Relaxed structures from a DFT study of these cases:
- an O vacancy with added N near the interface of amorphous Al2O3 on amorphous InGaZn4O7
- an O vacancy near the interface of amorphous Al2O3 on amorphous InGaZn4O7

They can include metastable forms and reference structures, such as a clean host or a free molecule. Learned potentials proposed many of the starting structures, and made any amorphous part.

A periodic cell (Al52Ga11In11NO154Zn44, charge +5), relaxed in r2SCAN:
273
Lattice="11 0 0 0 11 0 0 0 25.5228" pbc="T T T"
O 2.22 0.411 0.117
Al 3.65 1.437 0.143
Zn 0.56 1.368 0.257
Al 10.739 4.618 0.313
O 8.644 7.784 0.269
N 5.337 4.279 0.434
Zn 2.247 7.086 0.407
Zn 5.126 8.63 0.461
Ga 6.67 0.524 0.588
Zn 10.594 7.965 0.569
O 7.047 9.756 0.682
O 3.248 8.899 0.813
In 7.904 5.841 0.927
O 3.024 5.691 1.437
O 6.111 7.185 1.437
Zn 8.667 2.294 1.516
O 4.022 1.986 1.769
O 10.471 1.594 1.88
O 10.895 4.519 2.105
O 0.92 7.646 2.112
O 6.919 1.402 2.186
O 7.839 3.997 2.166
In 7.798 8.511 2.224
Zn 4.539 6.53 2.428
In 5.767 3.207 2.541
Zn 1.387 5.73 2.615
O 8.779 6.648 2.702
Zn 2.433 8.948 2.693
Zn 10.797 10.934 2.859
O 9.609 9.392 3.016
Ga 3.103 1.008 3.111
O 1.742 10.721 3.086
Zn 0.385 2.84 3.191
O 4.881 4.919 3.447
Zn 10.566 7.726 3.623
O 3.865 7.932 3.643
O 4.474 0.021 3.842
O 2.208 2.491 3.834
In 8.998 4.837 3.787
O 7.017 9.624 3.756
Zn 6.409 0.596 3.914
O 5.557 2.471 4.518
O 1.972 5.531 4.482
Zn 5.301 8.988 4.495
Ga 8.752 10.05 4.683
O 10.362 0.205 4.839
O 10.274 3.406 4.753
In 3.385 3.908 4.801
O 1.005 8.408 4.89
Zn 5.74 5.822 4.96
O 9.997 6.341 5.116
Zn 2.679 7.347 5.125
O 7.578 5.068 5.349
Zn 1.106 10.366 5.282
O 7.765 0.469 5.435
O 6.399 7.453 5.646
Zn 4.414 0.645 5.711
In 0.423 4.88 5.821
O 8.996 8.679 5.878
Zn 9.5 1.593 5.973
Ga 8.175 6.918 6.001
O 2.564 0.327 6.179
In 6.524 3.292 6.239
O 4.699 4.663 6.178
O 5.103 9.827 6.242
O 1.913 3.628 6.667
In 10.828 8.003 6.67
O 3.393 7.781 6.877
Zn 1.59 1.686 7.029
Zn 6.717 10.822 6.962
O 5.508 1.488 7.124
O 8.273 2.524 7.176
Zn 5.43 8.229 7.316
O 0.888 9.597 7.417
Zn 2.926 9.675 7.405
O 0.665 6.228 7.471
O 10.776 1.53 7.589
O 8.784 6.912 7.802
Zn 4.734 5.102 8.06
Zn 2.445 6.825 8.245
O 6.326 4.06 8.279
O 6.737 9.525 8.412
Ga 2.032 3.858 8.544
O 5.668 6.755 8.539
Zn 4.284 1.221 8.613
Zn 9.794 2.911 8.574
Zn 0.118 10.881 8.633
Zn 7.051 2.33 8.799
O 2.607 2.135 8.902
Zn 7.351 5.641 8.913
Zn 10.288 5.763 8.954
O 3.916 10.325 8.965
O 3.164 5.145 9.161
In 8.395 8.519 9.254
O 0.429 4.037 9.389
O 8.837 4.503 9.357
O 9.575 10.176 9.632
O 2.394 7.759 9.862
O 5.757 1.382 9.957
O 8.615 2.055 10.046
Zn 5.704 10.226 10.069
O 10.439 7.192 10.249
O 1.193 10.981 10.268
Zn 5.538 7.27 10.406
O 7.545 7.043 10.451
In 2.866 9.615 10.721
Ga 8.607 0.383 10.767
In 2.177 1.709 10.994
Ga 1.094 7.276 11.041
Ga 8.444 3.676 11.112
Zn 3.474 5.113 11.25
O 4.811 8.847 11.245
O 7.286 10.215 11.193
O 6.621 3.926 11.324
Ga 5.438 2.492 11.383
Zn 0.446 4.396 11.367
Zn 10.82 10.009 11.426
O 3.734 3.194 11.547
O 3.51 0.319 11.816
O 9.644 4.926 11.823
Zn 9.013 6.905 11.753
O 4.962 6.144 11.925
O 1.714 5.778 12.017
O 1.212 8.823 12.037
O 0.739 2.661 12.146
O 9.752 0.405 12.188
O 9.44 8.639 12.606
O 8.454 2.621 12.816
Zn 6.494 5.312 12.759
Zn 4.753 7.819 12.981
Zn 7.791 9.569 12.955
O 5.65 1.619 13.096
Ga 10.194 1.989 13.118
Al 4.153 0.519 13.415
O 8.045 6.208 13.583
Zn 0.036 8.539 13.678
Zn 9.69 5.224 13.779
O 3.023 7.503 13.843
Ga 7.109 2.445 14.048
Zn 4.297 3.27 13.998
Al 1.989 6.062 13.997
Zn 1.598 2.634 14.14
O 6.394 8.261 14.066
O 2.695 4.408 14.195
O 0.204 6.617 14.175
O 0.251 1.18 14.342
O 3.242 1.625 14.349
O 6.177 4.077 14.315
O 4.275 9.936 14.284
O 10.47 3.63 14.373
O 7.231 10.643 14.498
O 1.268 9.565 14.815
Al 2.891 8.888 14.907
Al 7.646 7.281 14.957
Al 5.86 9.697 15.146
Al 0.391 10.94 15.492
O 7.788 1.909 15.679
Al 8.209 0.218 15.82
O 9.181 7.731 15.783
O 4.357 5.699 15.941
O 9.727 10.359 15.857
Al 5.865 4.725 16.047
O 1.793 6.026 15.959
Al 0.094 6.699 16.013
O 4.549 3.234 16.131
Al 10.695 3.702 16.095
Al 2.931 4.446 16.085
O 1.459 3.231 16.222
O 6.967 6.284 16.255
O 5.312 0.07 16.512
O 10.041 5.344 16.543
O 3.212 8.402 16.567
O 6.641 8.883 16.569
Al 9.736 8.945 16.929
O 0.869 0.466 17.023
Al 4.731 1.701 16.975
O 7.258 4.055 17.111
O 0.327 8.17 17.073
O 9.793 2.767 17.226
Al 3.487 6.539 17.313
Al 1.567 1.941 17.458
Al 7.894 2.394 17.519
Al 8.436 5.347 17.458
O 7.809 0.162 17.609
Al 6.46 7.483 17.744
Al 1.914 8.664 17.784
Al 6.26 10.245 17.771
O 3.239 1.458 17.916
O 3.06 4.758 17.865
O 6.016 2.131 18.179
O 5.046 6.576 18.306
O 7.798 6.63 18.607
O 2.445 7.232 18.618
O 9.329 9.354 18.625
O 1.03 2.918 18.841
O 5.907 8.941 18.868
O 2.118 10.021 18.86
O 9.146 4.574 19.05
Al 10.127 3.048 19.072
O 8.708 1.925 19.151
Al 8.891 0.15 19.254
Al 3.165 0.366 19.315
Al 2.361 4.139 19.302
Al 5.519 3.101 19.524
O 4.809 10.979 19.824
O 3.786 3.109 20.006
Al 5.126 6.115 19.988
Al 9.857 8.353 19.988
O 6.263 4.682 20.109
O 1.157 5.269 20.071
Al 8.208 5.625 20.098
O 0.59 8.342 20.149
O 10.537 0.176 20.256
Al 2.001 6.98 20.308
Al 4.895 9.033 20.344
Al 1.052 10.069 20.405
O 7.613 10.925 20.527
O 3.563 5.765 20.652
O 9.353 6.825 20.703
O 2.151 0.519 20.774
O 10.563 2.979 20.94
O 5.799 7.427 20.942
O 3.211 8.595 20.965
Al 6.027 0.503 21.106
O 5.992 2.348 21.093
Al 0.586 4.327 21.405
O 9.185 9.113 21.472
Al 10.789 1.363 21.651
Al 3.923 2.821 21.796
Al 6.546 3.954 21.944
O 7.954 5.192 21.898
O 5.487 9.741 21.9
O 2.229 3.677 22.046
O 1.845 6.758 22.14
Al 8.366 10.536 22.128
Al 8.968 7.521 22.283
O 0.85 10.064 22.385
Al 2.328 0.334 22.536
O 4.023 1.159 22.517
O 4.831 4.234 22.522
Al 3.428 5.546 22.481
O 9.314 1.03 22.578
Al 5.809 7.945 22.674
Al 2.894 8.229 22.718
O 6.792 0.477 22.922
O 10.733 4.928 22.86
O 1.083 1.598 23.006
O 4.281 7.094 23.112
O 7.696 3.259 23.207
O 7.492 7.58 23.243
Al 8.982 4.537 23.263
O 10.401 7.617 23.318
O 3.231 9.995 23.534
Al 5.063 10.677 23.485
Al 8.001 1.612 23.619
Al 0.81 6.457 23.626
Al 10.632 9.397 23.557
Al 1.7 3.22 23.764
O 8.849 9.844 23.804
O 2.332 5.155 23.988
O 1.916 7.99 24.245
O 5.812 9.065 24.205
O 3.16 2.767 24.674
Al 7.662 8.83 24.662
O 5.088 0.562 25.113
O 0.489 3.212 25.098
O 9.104 4.76 25.058
Al 2.148 9.68 25.092
O 0.297 9.675 25.208
O 8.059 1.478 25.339
O 6.097 4.968 25.335
O 0.379 6.195 25.395
Zn 3.375 4.492 25.509

A periodic cell (Al52Ga11In11NO154Zn44, charge +3), relaxed in r2SCAN:
273
Lattice="11 0 0 0 11 0 0 0 25.5228" pbc="T T T"
O 2.209 0.419 0.023
Al 3.642 1.443 0.102
Zn 0.57 1.373 0.29
Al 10.738 4.614 0.313
O 8.631 7.761 0.255
N 5.345 4.292 0.443
Zn 2.217 7.092 0.428
Zn 5.11 8.623 0.466
Ga 6.657 0.517 0.59
Zn 10.568 7.961 0.614
O 7.049 9.752 0.659
O 3.233 8.902 0.798
In 7.892 5.814 0.929
O 2.999 5.685 1.427
O 6.088 7.202 1.44
Zn 8.658 2.276 1.527
O 3.993 1.996 1.722
O 10.462 1.591 1.878
O 10.894 4.513 2.097
O 0.902 7.641 2.116
O 6.901 1.403 2.175
O 7.863 3.982 2.172
In 7.769 8.493 2.22
Zn 4.507 6.541 2.424
In 5.758 3.237 2.499
Zn 1.381 5.722 2.624
O 8.76 6.637 2.696
Zn 2.41 8.963 2.708
Zn 10.804 10.919 2.869
O 9.586 9.396 2.962
O 1.737 10.749 2.95
Ga 3.09 1.019 3.077
Zn 0.387 2.835 3.188
O 4.877 4.946 3.435
O 3.835 7.945 3.63
Zn 10.534 7.744 3.65
O 6.979 9.626 3.718
O 4.452 0.041 3.812
O 2.21 2.499 3.817
In 8.998 4.827 3.798
Zn 6.367 0.627 3.919
O 5.542 2.524 4.482
O 1.977 5.506 4.473
Zn 5.28 8.99 4.502
Ga 8.707 10.058 4.642
O 10.278 3.384 4.744
O 10.335 0.191 4.822
In 3.417 3.891 4.79
O 0.975 8.405 4.888
Zn 5.738 5.823 4.956
O 10.021 6.297 5.1
Zn 2.648 7.333 5.112
O 7.727 0.465 5.4
O 7.581 5.074 5.355
Zn 1.002 10.328 5.412
O 6.403 7.459 5.614
Zn 4.361 0.612 5.699
O 9.021 8.636 5.749
In 0.44 4.849 5.818
Zn 9.495 1.6 5.954
Ga 8.167 6.917 5.98
O 2.516 0.301 6.173
O 4.693 4.683 6.177
O 5.057 9.816 6.239
In 6.506 3.286 6.259
O 1.932 3.611 6.669
In 10.794 7.948 6.698
O 3.349 7.742 6.846
Zn 6.682 10.83 6.942
O 5.469 1.49 7.073
Zn 1.61 1.68 7.061
O 8.275 2.513 7.16
Zn 5.454 8.211 7.306
O 0.855 9.56 7.413
Zn 2.981 9.641 7.368
O 0.669 6.176 7.481
O 10.789 1.516 7.59
O 8.855 6.977 7.763
Zn 4.745 5.13 8.062
Zn 2.448 6.825 8.245
O 6.302 4.041 8.283
O 6.801 9.581 8.401
Ga 2.044 3.866 8.543
Zn 4.303 1.21 8.593
Zn 9.787 2.897 8.55
O 5.668 6.771 8.559
Zn 0.132 10.872 8.636
Zn 7.07 2.343 8.806
O 2.643 2.155 8.917
Zn 7.35 5.638 8.914
O 3.921 10.326 8.94
Zn 10.302 5.743 8.973
O 3.17 5.146 9.178
O 8.852 4.493 9.337
In 8.394 8.544 9.251
O 0.454 4.006 9.414
O 9.612 10.167 9.673
O 5.76 1.385 9.946
O 2.413 7.757 9.864
O 8.64 2.052 10.059
Zn 5.736 10.231 10.055
O 10.478 7.178 10.254
O 1.225 10.989 10.256
Zn 5.569 7.298 10.411
O 7.574 7.063 10.456
In 2.898 9.628 10.693
Ga 8.636 0.382 10.797
In 2.19 1.714 10.984
Ga 1.124 7.282 11.05
Ga 8.476 3.686 11.091
Zn 3.502 5.124 11.227
O 7.296 10.257 11.231
O 6.652 3.914 11.332
O 4.816 8.861 11.261
Ga 5.465 2.485 11.37
Zn 0.472 4.397 11.373
Zn 10.859 10.015 11.416
O 3.77 3.204 11.617
Zn 9.043 6.917 11.742
O 3.507 0.332 11.832
O 9.67 4.932 11.821
O 4.977 6.136 11.933
O 1.74 5.78 12.037
O 1.243 8.824 12.05
O 9.799 0.409 12.209
O 0.777 2.665 12.177
Zn 6.507 5.312 12.749
O 9.447 8.609 12.655
O 8.481 2.636 12.83
Zn 7.809 9.558 12.949
Zn 4.75 7.821 12.957
O 5.674 1.609 13.092
Ga 10.215 1.992 13.126
Al 4.172 0.525 13.417
O 8.045 6.178 13.601
Zn 0.061 8.542 13.669
Zn 9.708 5.232 13.766
Zn 4.291 3.29 13.915
O 3.04 7.5 13.866
Ga 7.121 2.449 14.036
Al 2.007 6.061 13.993
Zn 1.622 2.623 14.145
O 6.391 8.243 14.076
O 2.697 4.409 14.22
O 0.233 6.615 14.203
O 6.169 4.067 14.312
O 4.283 9.942 14.29
O 0.249 1.207 14.392
O 3.278 1.63 14.376
O 10.491 3.65 14.382
O 7.239 10.626 14.509
O 1.28 9.575 14.829
Al 7.649 7.264 14.947
Al 2.902 8.896 14.906
Al 5.868 9.678 15.134
Al 0.396 10.942 15.508
O 7.79 1.904 15.679
Al 8.214 0.214 15.816
O 9.164 7.719 15.806
O 4.367 5.697 15.948
O 9.732 10.357 15.868
Al 5.863 4.712 16.036
O 1.826 6.035 15.999
Al 0.122 6.689 16.028
O 4.554 3.239 16.143
Al 10.709 3.703 16.096
Al 2.961 4.425 16.093
O 1.47 3.231 16.241
O 6.97 6.276 16.263
O 5.308 0.068 16.517
O 10.062 5.345 16.569
O 3.217 8.415 16.572
O 6.623 8.875 16.575
Al 9.734 8.937 16.925
O 0.869 0.46 17.047
Al 4.728 1.698 16.963
O 7.265 4.051 17.106
O 0.328 8.171 17.076
O 9.802 2.766 17.226
Al 3.465 6.535 17.295
Al 8.434 5.354 17.448
Al 1.567 1.939 17.467
Al 7.896 2.393 17.509
O 7.809 0.15 17.607
Al 6.452 7.475 17.738
Al 1.917 8.668 17.777
Al 6.256 10.238 17.764
O 3.24 1.452 17.919
O 3.076 4.747 17.881
O 6.016 2.124 18.176
O 5.028 6.591 18.306
O 7.788 6.625 18.612
O 2.43 7.23 18.613
O 9.328 9.347 18.622
O 1.033 2.914 18.856
O 5.917 8.942 18.877
O 2.116 10.013 18.869
O 9.138 4.569 19.048
O 8.708 1.918 19.141
Al 10.124 3.046 19.065
Al 8.884 0.143 19.247
Al 3.161 0.362 19.319
Al 2.368 4.142 19.316
Al 5.513 3.087 19.522
O 4.801 10.972 19.83
O 3.783 3.087 20.013
Al 5.113 6.104 19.976
Al 9.847 8.341 19.981
O 6.25 4.672 20.099
O 1.141 5.269 20.063
Al 8.197 5.616 20.095
O 0.579 8.34 20.156
O 10.53 0.173 20.255
Al 1.991 6.978 20.301
Al 4.893 9.021 20.34
Al 1.042 10.066 20.407
O 7.608 10.926 20.523
O 3.548 5.742 20.636
O 9.349 6.812 20.7
O 2.146 0.507 20.777
O 10.547 2.977 20.935
O 5.79 7.407 20.937
O 3.21 8.576 20.957
Al 6.021 0.496 21.107
O 6.001 2.338 21.088
Al 0.571 4.326 21.397
O 9.16 9.102 21.452
Al 10.779 1.363 21.649
Al 3.909 2.811 21.805
Al 6.538 3.942 21.941
O 7.944 5.176 21.89
O 5.49 9.723 21.894
O 2.22 3.683 22.03
O 1.838 6.749 22.13
Al 8.36 10.527 22.123
Al 8.964 7.518 22.277
O 0.834 10.066 22.391
Al 2.317 0.33 22.544
O 4.024 1.143 22.504
O 4.823 4.225 22.509
Al 3.412 5.531 22.472
O 9.305 1.022 22.575
Al 5.804 7.925 22.67
Al 2.893 8.215 22.713
O 6.787 0.463 22.917
O 10.723 4.922 22.851
O 1.075 1.609 22.98
O 4.274 7.074 23.097
O 7.69 3.246 23.2
O 7.487 7.567 23.231
Al 8.974 4.529 23.265
O 10.402 7.612 23.298
O 3.23 9.974 23.51
Al 5.058 10.652 23.482
Al 7.993 1.601 23.621
Al 0.81 6.454 23.628
Al 10.63 9.383 23.571
Al 1.693 3.228 23.76
O 8.844 9.825 23.792
O 2.322 5.149 23.977
O 1.911 7.979 24.234
O 5.801 9.042 24.197
O 3.166 2.764 24.619
Al 7.654 8.815 24.661
O 9.107 4.744 25.049
O 5.08 0.547 25.097
O 0.49 3.208 25.095
Al 2.138 9.669 25.083
O 0.289 9.651 25.215
O 8.052 1.466 25.335
O 6.126 5.006 25.353
O 0.363 6.196 25.387
Zn 3.423 4.498 25.486

A periodic cell (Al52Ga11In11NO154Zn44, charge +2, net moment 1 μB), relaxed in r2SCAN:
273
Lattice="11 0 0 0 11 0 0 0 25.5228" pbc="T T T"
O 2.207 0.42 0.013
Al 3.646 1.456 0.097
Zn 0.586 1.392 0.304
Al 10.754 4.616 0.328
O 8.619 7.747 0.251
Zn 2.236 7.067 0.397
N 5.403 4.224 0.47
Zn 5.104 8.631 0.485
Ga 6.663 0.525 0.584
Zn 10.551 7.931 0.606
O 7.065 9.761 0.654
O 3.217 8.906 0.793
In 7.816 5.779 0.897
O 2.982 5.675 1.414
Zn 8.657 2.28 1.525
O 6.063 7.26 1.495
O 3.943 1.971 1.733
O 10.472 1.587 1.886
O 10.918 4.51 2.109
O 0.885 7.641 2.11
O 6.898 1.402 2.166
O 7.909 3.96 2.205
In 7.756 8.479 2.22
In 5.751 3.28 2.428
Zn 4.491 6.512 2.39
Zn 1.406 5.719 2.611
O 8.747 6.622 2.668
Zn 2.396 8.944 2.69
Zn 10.78 10.914 2.865
O 9.574 9.386 2.986
O 1.72 10.728 3.009
Ga 3.077 1.009 3.083
Zn 0.39 2.841 3.196
O 4.86 4.966 3.47
Zn 10.534 7.728 3.621
O 3.824 7.945 3.624
O 6.978 9.63 3.726
O 4.449 0.037 3.819
In 8.996 4.835 3.79
Zn 6.367 0.653 3.901
O 2.198 2.479 3.86
O 5.55 2.542 4.447
O 1.972 5.507 4.479
Zn 5.26 9.01 4.477
Ga 8.694 10.052 4.652
O 10.329 0.191 4.829
O 10.278 3.396 4.758
In 3.434 3.896 4.762
O 0.974 8.406 4.879
Zn 5.73 5.838 4.959
O 10.012 6.325 5.102
Zn 2.655 7.331 5.099
Zn 1.033 10.34 5.348
O 7.721 0.472 5.403
O 7.584 5.086 5.363
O 6.401 7.467 5.625
Zn 4.362 0.623 5.691
In 0.438 4.861 5.812
O 8.995 8.662 5.815
Zn 9.486 1.604 5.946
Ga 8.164 6.918 5.982
O 2.517 0.311 6.176
In 6.5 3.297 6.236
O 4.687 4.674 6.187
O 5.039 9.815 6.24
O 1.916 3.62 6.683
In 10.807 7.967 6.667
O 3.339 7.737 6.846
Zn 6.671 10.823 6.927
Zn 1.586 1.694 7.025
O 5.467 1.498 7.07
O 8.268 2.524 7.153
Zn 5.436 8.201 7.292
O 0.866 9.563 7.414
Zn 2.978 9.646 7.355
O 0.654 6.192 7.48
O 10.78 1.519 7.598
O 8.822 6.944 7.778
Zn 4.739 5.126 8.062
Zn 2.437 6.826 8.245
O 6.303 4.046 8.281
O 6.791 9.594 8.406
Zn 9.772 2.903 8.542
Ga 2.037 3.863 8.547
Zn 4.29 1.21 8.58
O 5.654 6.775 8.562
Zn 0.129 10.87 8.626
Zn 7.056 2.338 8.786
O 2.637 2.156 8.928
Zn 7.351 5.645 8.889
O 3.914 10.327 8.94
Zn 10.296 5.749 8.963
O 3.163 5.144 9.184
In 8.386 8.539 9.217
O 8.85 4.496 9.345
O 0.448 4.014 9.421
O 9.601 10.16 9.671
O 5.746 1.391 9.94
O 2.419 7.747 9.874
O 8.625 2.051 10.055
Zn 5.73 10.235 10.051
O 10.48 7.17 10.262
O 1.216 10.986 10.256
Zn 5.567 7.302 10.41
O 7.571 7.077 10.455
In 2.892 9.629 10.687
Ga 8.628 0.382 10.79
In 2.183 1.712 10.983
Ga 8.469 3.688 11.084
Ga 1.125 7.277 11.054
Zn 3.501 5.125 11.221
O 6.648 3.912 11.343
O 4.81 8.864 11.263
O 7.274 10.288 11.251
Ga 5.463 2.483 11.368
Zn 0.463 4.401 11.371
Zn 10.849 10.006 11.404
O 3.771 3.207 11.632
Zn 9.039 6.922 11.735
O 3.497 0.331 11.835
O 9.661 4.932 11.828
O 4.974 6.138 11.937
O 1.737 5.778 12.046
O 1.236 8.823 12.051
O 9.799 0.411 12.198
O 0.773 2.668 12.178
O 9.438 8.612 12.66
O 8.479 2.636 12.836
Zn 6.505 5.313 12.751
Zn 7.799 9.562 12.949
Zn 4.747 7.824 12.956
O 5.67 1.607 13.095
Ga 10.211 1.989 13.12
Al 4.166 0.528 13.418
O 8.039 6.182 13.606
Zn 0.055 8.547 13.669
Zn 9.701 5.235 13.769
Zn 4.286 3.294 13.902
O 3.036 7.504 13.869
Ga 7.118 2.447 14.04
Al 2.004 6.063 13.995
Zn 1.614 2.628 14.146
O 6.384 8.248 14.08
O 2.696 4.412 14.224
O 0.23 6.621 14.207
O 6.167 4.066 14.314
O 4.279 9.949 14.298
O 0.24 1.209 14.392
O 3.27 1.636 14.37
O 10.495 3.658 14.387
O 7.236 10.627 14.518
O 1.276 9.58 14.829
Al 2.898 8.9 14.909
Al 7.643 7.268 14.951
Al 5.863 9.683 15.144
Al 0.393 10.947 15.51
O 7.789 1.904 15.686
Al 8.208 0.213 15.828
O 9.158 7.725 15.808
O 4.366 5.697 15.95
O 9.731 10.362 15.875
Al 5.864 4.713 16.037
O 1.824 6.035 16
Al 0.124 6.691 16.031
O 4.555 3.239 16.146
Al 10.713 3.709 16.102
Al 2.963 4.423 16.096
O 1.473 3.232 16.243
O 6.963 6.281 16.263
O 5.307 0.074 16.528
O 10.064 5.351 16.578
O 3.215 8.416 16.573
O 6.614 8.878 16.582
Al 9.732 8.938 16.928
O 0.875 0.469 17.044
Al 4.735 1.706 16.979
O 7.271 4.055 17.1
O 0.328 8.175 17.074
O 9.805 2.773 17.229
Al 3.466 6.53 17.301
Al 1.574 1.944 17.475
Al 7.9 2.4 17.515
Al 8.438 5.353 17.459
O 7.804 0.145 17.615
Al 6.451 7.473 17.742
Al 1.916 8.668 17.781
Al 6.248 10.239 17.782
O 3.245 1.453 17.925
O 3.075 4.745 17.882
O 6.025 2.138 18.184
O 5.028 6.585 18.309
O 7.787 6.623 18.614
O 2.427 7.227 18.611
O 9.326 9.344 18.623
O 1.042 2.918 18.86
O 5.918 8.931 18.882
O 2.118 10.015 18.866
O 8.713 1.915 19.139
Al 10.13 3.045 19.074
O 9.132 4.563 19.055
Al 8.882 0.141 19.258
Al 3.169 0.358 19.323
Al 2.385 4.149 19.334
Al 5.533 3.089 19.544
O 4.815 10.97 19.818
O 3.799 3.085 20.02
Al 5.117 6.1 19.983
Al 9.847 8.336 19.982
O 6.271 4.68 20.105
O 1.137 5.269 20.062
Al 8.188 5.608 20.108
O 0.58 8.339 20.148
O 10.535 0.172 20.248
Al 1.988 6.975 20.3
Al 4.899 9.015 20.349
Al 1.044 10.066 20.411
O 7.602 10.926 20.527
O 3.546 5.733 20.624
O 9.352 6.805 20.691
O 2.153 0.501 20.777
O 10.552 2.97 20.933
O 5.79 7.404 20.941
O 3.209 8.574 20.949
Al 6.013 0.5 21.128
O 6.022 2.342 21.1
Al 0.575 4.321 21.399
O 9.153 9.093 21.444
Al 10.787 1.357 21.654
Al 3.914 2.813 21.819
O 7.947 5.199 21.917
O 5.489 9.72 21.898
O 2.228 3.692 22.024
Al 6.553 3.945 21.981
O 1.841 6.746 22.124
Al 8.357 10.514 22.127
Al 8.96 7.504 22.274
O 0.83 10.068 22.386
Al 2.325 0.337 22.547
O 4.048 1.13 22.475
O 4.828 4.232 22.497
Al 3.414 5.53 22.474
O 9.318 0.997 22.571
Al 5.804 7.918 22.683
Al 2.893 8.217 22.709
O 10.735 4.923 22.847
O 6.796 0.454 22.925
O 1.086 1.62 22.969
O 4.27 7.076 23.085
O 7.745 3.221 23.164
O 7.487 7.581 23.224
Al 8.986 4.529 23.291
O 10.404 7.606 23.285
O 3.229 9.976 23.504
Al 5.062 10.641 23.495
Al 8.015 1.587 23.625
Al 0.812 6.449 23.624
Al 10.628 9.377 23.573
Al 1.713 3.251 23.774
O 8.846 9.815 23.789
O 2.35 5.149 23.983
O 1.909 7.982 24.221
O 5.793 9.034 24.205
O 3.189 2.75 24.574
Al 7.655 8.811 24.67
O 5.078 0.537 25.099
O 0.512 3.213 25.104
O 9.148 4.734 25.055
Al 2.128 9.669 25.083
O 0.285 9.639 25.214
O 8.082 1.446 25.334
O 6.287 4.922 25.284
Zn 3.584 4.511 25.439
O 0.375 6.196 25.378
